According to r²SCAN, TaSb (P6̄m2, hexagonal) has a D_calc of 11.96 g/cm³, a ΔE vs. competing phases of 225 meV atom⁻¹, a cohesive energy per atom of 5.23 eV atom⁻¹ and an electronic DOS g(E_F) of 0.15 per eV per atom.
At the r2SCAN+rVV10 level, P2O3S2 (I213) shows a magnetic moment per atom of 0.00 μB/atom.
According to r²SCAN, NaBi₃Te₂ (P3̄m1, trigonal) has an atomic volume of 33.6 Å³ per atom.
At the PBE level, Ca₃Al₄Si₂ (P3̄m1, trigonal) shows an atomic volume of 22.4 Å³ per atom.